Computed values

Formula & Space group & Functional & net spin moment [Bohr magnetons per atom] \\
\hline
ScNi2In & Fm-3m & GGA-PBEsol & 0.00 \\
L12 ZrRh3 & Pm-3m & r²SCAN & 0.00 \\
orthorhombic Rb2MgSiSe4 & No. 70 & r2SCAN+rVV10 & 0.00 \\
TlMo6S8 & R-3 & r²SCAN & 0.00 \\
SnSb2Te4 & R-3m & r2SCAN+rVV10 & 0.00 \\
K3Na3(NO2)Br5 & P-1 & r²SCAN & 0.00 \\
CuSiPS & Pmn21 & r²SCAN & 0.00 \\
cubic GeTe & - & optB86b-vdW & 0.00 \\
hexagonal ReTc3 & No. 187 & r²SCAN & 0.00 \\
scheelite-type HfGeO4 & - & HSE & 0.00 \\
tetragonal Mg2Co3Al2 & No. 139 & r²SCAN & 0.00 \\
trigonal Th2SnC6 & No. 164 & r²SCAN & 0.00 \\